DFT results

[HSE06+D3(BJ)] H_i near the a-HfO2/1L-WSe2 interface, 4.0 Å from interface 1 in a-HfO2, bonded to 1 O for q = +1 and to 2 Hf for q = -1 (remark: one site in one model; this method missed its lab check): transition level above valence band of monolayer WSe2 (+1/-1) = 1.15 eV, transition level below conduction band of monolayer WSe2 (+1/-1) = 0.60 eV, transition level above valence band of amorphous HfO2 (+1/-1) = 3.50 eV, transition level below conduction band of amorphous HfO2 (+1/-1) = 2.05 eV